Task: estimate the Stillinger-Weber (force field) result for Cd6S2Se3Te (P31m).
Answer: lowest zone-centre optic mode frequency (negative when imaginary) 74.24 cm^-1

Q: What does HSE12 give for a P dopant on a C site (site 4 of 5) in NbWSi3C5 (P3m1) (1 in 20)?
A: The electronic density of states near the Fermi level (within about 0.4 eV) is 0.227 states/eV per atom.

Q: What does r2SCAN+D3(BJ) give for the (0 1 0) AgOF surface (C2/m) (7.2 Å film) (remark: doubtful: the cell's symmetry or starting geometry may have kept it from a lower structure)?
A: The specific surface energy is 0.35 J/m^2.

Task: estimate the HSEsol+SOC result for the (0 1 0) double perovskite LiLa2SbO6 surface (5.7 Å film).
Answer: theoretical minimum vertical band gap 3.989 eV

Q: What does DFT (LDA) give for a neutral S interstitial in Na2Nb2Se3S (P3m1) (32-atom cell, from the pure elements) (remark: doubtful: it includes the strain energy of another functional's geometry)?
A: The E_f is 1.24 eV.

Task: estimate the hybrid DFT (HSE06) result for a film with its surfaces parallel to the (010) planes of Ta3Al (about 10 Å thick (on the ordered crystal's own axes), with Ga for the outermost Al).
Answer: theoretical energy gap 0.00 eV

Q: What does rMS-RPBEl give for an isolated sheet of Ta5Te2 (I4/mmm) (1 layer)?
A: The electronic density of states near the Fermi level (within about 0.2 eV) is 0.693 states/eV per atom.

Q: What does HSE12 give for the (1 0 0) Na4LiI5 surface (Immm) (6.7 Å film)?
A: The EA is 2.07 eV.